## formation of [MnF3(H2O)3]⁻ from [MnF2(H2O)4] and F⁻ in water with release of H2O
PBE0-D3(BJ)/SMD//B3LYP-D4 with 12 explicit outer waters results
remark: the same calculation in ωB97M-V/SMD missed its lab check; the method's mean absolute error on like measurements is 2.2 log units
common logarithm of the equilibrium binding constant at 25 °C: -3.7

## bare NiAl(110), C atom (bonded to N and 2 C; 3.2 Å above the adsorbate-free surface's top heavy atom) of intact adsorbed benzotriazole, coverage 1.08 per nm²
RPBE ΔSCF on r²SCAN+rVV10 geometries results
remark: not checked against measurements
core-level C 1s binding-energy shift (relative to C bonded to N and 2 C in gaseous benzotriazole, 1.38, 1.40 and 1.41 Å from its heavy neighbours, after adding the adsorbate-free surface's work function): -0.54 eV

## InGaZnO4 in the amorphous phase, Zn atom (neighbours O at 1.91, 2.03, 2.03 and 2.10 Å; H at 1.78 Å; nearest metal Zn at 2.93 Å; 1.78 Å from the defect) at interstitial H (charge 0; as H on metal; nearest metals Zn at 1.8 Å, Zn at 2.7 Å, Ga at 3.0 Å, Ga at 3.3 Å and Ga at 3.3 Å)
DFT-r2SCAN results
remark: a learned potential made the glass; the isotropic part lacks core polarization; this form is never the stable one in HSE06
⁶⁷Zn Fermi contact coupling constant: -36.1 MHz
principal ⁶⁷Zn HFCC (smallest in magnitude): -15.5 MHz
intermediate-magnitude principal value of the ⁶⁷Zn hyperfine tensor: -42.5 MHz
largest-magnitude principal value of the ⁶⁷Zn hyperfine tensor: -50.4 MHz

## gas-phase reaction Hf(NHEt)(NMe2)3 → Hf(NH2)(NMe2)3 + C2H4
transition-state theory on r²SCAN-D4//PBE0-D3(BJ) results
remark: not checked against measurements
log10 of the high-pressure-limit unimolecular rate constant k∞ in s⁻¹ at 200 °C: -16.3
log10 of the high-pressure-limit unimolecular rate constant k∞ in s⁻¹ at 300 °C: -11.2
log10 of the high-pressure-limit unimolecular rate constant k∞ in s⁻¹ at 400 °C: -7.5

## monoclinic HfO2(001)/amorphous SiO2 stack, Hf atom (bonded to 7 O at 1.92 to 2.77 Å; 3.2 Å from the defect's centre; 0.6 Å into the monoclinic HfO2 from the interface) at interstitial H (charge -1; 1.2 Å into the monoclinic HfO2 from the interface) in a stack
r²SCAN ΔSCF on HSE06 geometries results
remark: atoms' shifts narrowly missed their lab check; one small model of the interface; the frozen core made Hf's shifts 21% too large in test molecules
EB(Hf 4f, with defect) − EB(Hf 4f, same atom without defect): -0.33 eV

## dissociative attachment of a free electron to OsO3F2 (gas phase, products OsO3F⁻ and F)
r²SCAN-D4//ωB97X-D3(BJ) results
remark: not checked against measurements
0 K thermochemical limit for the reaction: 0.42 eV

## bare Pd(110), removal of one surface atom as Pd(g), 0.86 nm² cell
rev-vdW-DF2//r²SCAN+rVV10 results
remark: not checked against measurements; an upper bound; its electronic state is in doubt; r2SCAN+rVV10's magnetism here may be an artefact
lowest removal energy found among the sites, with any ligands supplied by the surface: 4.26 eV

## In/Nb co-doped tetragonal HfO2 (P42/nmc) with 3.12% In and 3.12% Nb on the cation sites, fully relaxed, single Hf30InNbO64 SQS
HSE06 on r²SCAN+rVV10 geometries results
remark: not checked against measurements
highest occupied level relative to that of the polar Pca2_1 phase, aligned at the anions: -0.13 eV
CBM relative to the polar Pca21 phase's CBM, anion-aligned: 0.17 eV

## interstitial hydrogen in amorphous indium zinc oxide (In:Zn = 1:3), charge -1 (hydroxyl), O–Zn bond lengths 1.96 and 2.06 Å, O–In 2.27 Å, H to next O 1.59 Å
DFT-r2SCAN results
remark: a learned potential made the glass; this method's wavenumbers just missed their lab check
ω(O-H), harmonic stretch: 2886 cm^-1
R_O-H: 1.007 Å
QB(H): 0.61 e

## surface reaction CH2CHCH2* + O* ⟶ CH2CHCH* + OH* on the Co(0001) slab
rev-vdW-DF2 results
remark: not checked against measurements
reaction energy at infinite separation of the adsorbed species: 0.31 eV

## reaction WCp2* + H* → W(Cp)* + CpH* on W(110)
harmonic transition-state theory on r²SCAN+rVV10//rev-vdW-DF2 results
remark: the same calculation in rev-vdW-DF2 missed its lab check on barriers; the saddle is only one stage's, and another may be higher; DFT didn't follow the whole path
log10 of the site-normalized forward rate constant in s⁻¹ at unit coverages, 200 °C: -12.2
log10 of the site-normalized forward rate constant in s⁻¹ at unit coverages, 300 °C: -7.9
log10 of the site-normalized forward rate constant in s⁻¹ at unit coverages, 400 °C: -4.8
log10 of the reverse reaction rate per site in s⁻¹ at unit coverages and 300 °C: 0.0

## reaction 3 Al(CH3)3(g) + 1/2 [RhCl3]2(g) + 3/2 H2(g) → Rh(s) + 3 Al(CH3)2Cl(g) + 3 CH4(g)
optB88-vdW//rev-vdW-DF2 results
remark: this method missed its lab check, putting depositions too far uphill
ΔE_rxn (electronic): -7.18 eV
Gibbs free energy of reaction at 200 °C and 1 bar partial pressure of each gas: -7.33 eV
Gibbs free energy of reaction at 300 °C and 1 bar partial pressure of each gas: -7.41 eV
Gibbs free energy of reaction at 400 °C and 1 bar partial pressure of each gas: -7.48 eV

## otherwise hydrogen-covered silicon (001)-(2×1) surface, reaction SiH2Cl2(g) → SiH2Cl* + Cl* (dissociative adsorption; SiH2Cl goes to the Si atom and Cl to the Ge atom) at neighbouring atoms of two dimers in one row (bare Si and bare Ge), 2.36 nm² surface cell
rev-vdW-DF2//r²SCAN+rVV10 results
remark: r2SCAN+rVV10 missed its lab check on barriers
Ea from the adsorbed state: 0.05 eV
TS energy vs. separated reactants: -0.35 eV
ΔE‡_rev: 1.57 eV
overall energy barrier (largest rise from any state to a later one): 0.05 eV

## tetragonal Pd2SrGe2 in I4/mmm, relaxed using the r2SCAN functional
r²SCAN + Boltzmann transport with a constant mean free path results
remark: this method missed its lab check; the bands' parts of the mean Hall coefficient nearly cancel, so unequal scattering could change even its sign
apparent carrier concentration from the magnitude of the mean Hall coefficient at 295 K: 16.1 ×10²² cm⁻³
μH/λ at 295 K (mean free path λ in nm): 0.344 cm²/(V s)

## orthorhombic Al4Ba7Ge9 in Fmm2, r²SCAN geometry, c < a < b setting
r²SCAN with spin–orbit coupling + Boltzmann transport with a constant mean free path results
remark: the same calculation in r2SCAN missed its lab check; so anisotropic that a polycrystal's value can lie far from the mean
ordinary low-field Hall coefficient RH for B ∥ a at 295 K (negative for electrons): 12.3 ×10⁻¹⁰ m³/C
295 K ordinary Hall coeff. (low field, B along b, − for electrons, + for holes): 2.86 ×10⁻¹⁰ m³/C
low-field ordinary RH (295 K, H ∥ c): -30.5 ×10⁻¹⁰ m³/C
direction-averaged ordinary low-field Hall coefficient RH at 295 K (negative for electrons): -5.11 ×10⁻¹⁰ m³/C

## B2 CdSr, relaxed using the r2SCAN functional
HSE06 + Boltzmann transport with a constant relaxation time results
remark: the same calculation in r2SCAN missed its lab check on Hall coefficients for a constant mean free path
weak-field ordinary Hall coefficient at 295 K: 0.571 ×10⁻¹⁰ m³/C

## amorphous SiO2 film surface with an areal OH density of 4.1/nm², reaction O-[C5H13O2Si]* + HfI4 → O-HfI3* + [C5H13O2Si]I at a full inhibitor layer of trimethoxy(propyl)silane (bound by Si(nPr)(OMe)3 + H* → SiC5H13O2* + CH4O; 2.8 per nm²), less one molecule per cell,, 1.45 nm² supercell, gas pressure 10 Pa
transition-state theory on HSE06-D3(BJ)//r²SCAN+rVV10 results
remark: not checked against measurements; one patch of a glass that a learned potential made; the slab has a lower form; with estimated vibrations
lg(k/s⁻¹) for the reaction starting from the adsorbed state, 250 °C: -8.3

## cubic TaC (tantalum carbide) in Fm-3m, fluorine trapped by the carbon vacancy
RPBE on rescaled r²SCAN geometries results
remark: not checked against measurements
log10 of the vacancy concentration per host atom required to trap 50% of the F at 100 °C: -60.8
log10 of the vacancy concentration per host atom required to trap 50% of the F at 400 °C: -33.6
log10 of the vacancy concentration per host atom required to trap 50% of the F at 800 °C: -20.9

## a single Au adatom on Si(100)-(2×1), with one Cl on each dimer atom
DFT-PBEsol results
remark: the same calculation in r2SCAN+rVV10 missed its lab check on barriers; it lies within the top layers, so is no ordinary adatom
hopping diffusion barrier E_hop along the lowest-barrier direction: 0.293 eV
hopping diffusion barrier along the second easiest direction: 0.858 eV

## amorphous Si2N2O with 1.7 NH2, 3.4 OH and 3.4 NH per nm², reaction O-[C3H9Si]* + MoO2Cl2 → O-MoOCl2(O[C3H9Si])* at a full inhibitor layer of (dimethylamino)trimethylsilane (bound by SiMe3(NMe2) + H* → SiC3H9* + C2H7N; 2.5 per nm²), less one molecule per cell,, 1.18 nm² cell
r²SCAN+rVV10 results
remark: not checked against measurements; its edge-sharing tetrahedra may be unusually reactive; one patch of a glass that a learned potential made; the slab has a lower form
energy change of reaction from isolated reactants to adsorbed products: -0.37 eV

## β-ZrF4(-111), reaction Zr* + 4 F* + 3 SiBr4(g) → Zr vacancy + ZrFBr3(g) + 3 SiFBr3(g) at a top Zr atom (originally bonded to 6 F), 1.80 nm² cell
RPBE//r²SCAN+rVV10 results
remark: r2SCAN+rVV10 missed its lab check on which materials etch
overall reaction energy, normalized per atom removed: -0.14 eV

## BN* → B* + N* on Ni/Si-terminated NiSi(111)
harmonic transition-state theory on rev-vdW-DF2 results
remark: this method missed its lab check on barriers; a lower minimum than the products' lies just after the saddle; the barrier may be far too high, as the path may not begin at the reactant's lowest pose
log10 of the reverse reaction rate per site in s⁻¹ at unit coverages and 300 °C: 3.0

## bare platinum(111), reaction MoO2Cl2 → MoO2Cl* + Cl* at a full inhibitor layer of acetylacetone (enol) (bound by Hacac → C5H7O2* + ½ H2; 2.4 per nm²), 1.67 nm² supercell
r²SCAN+rVV10 results
remark: an unconfirmed saddle; the inhibitors move aside, over an unknown barrier
d(Mo–Cl) of the reacting pair at the TS: 3.21 Å
d(Mo–Pt) of the reacting pair at the TS: 2.48 Å
d(Cl–Pt) of the reacting pair at the TS: 2.34 Å

## TiN (100), bare, reaction Hf(NMe2)4 → C8H23HfN4* + H* (by C-H scission, on the surface's metal atoms; Hf(NMe2)4 = tetrakis(dimethylamido)hafnium) at a full inhibitor layer of butylphosphonic acid (bound by BuPO3H2 → PC4H10O3* + ½ H2; 5.6 per nm²), less one molecule per cell,, 1.78 nm² supercell
optB88-vdW//r²SCAN+rVV10 results
remark: not checked against measurements; from a constrained structure, not a true saddle
apparent activation energy relative to the separated reactants: 2.99 eV
activation barrier relative to the adsorbed state: 3.80 eV
transition-state destabilization by the inhibitor (positive if raised), inhibited minus uninhibited surface at their respective best sites: 4.76 eV